Computed values

1. w-Al0.67Sc0.33N(0001) capacitor (Pt(111) electrodes, shorted, V = 0), 8 cation planes thick, ordered alloy with zigzag chains of the rarer cation, fcc Pt strained to fit the film, abrupt single-domain model, polarized from bottom to top, with one added H atom in the top electrode, one per 55 Å², neutral cell, planes counted from the interface that the polarization points away from: r2SCAN+rVV10 (remark: not checked against measurements) out-of-plane polar cation-anion offset in cation plane 7 0.51 Å, out-of-plane polar cation-anion offset in cation plane 8 0.56 Å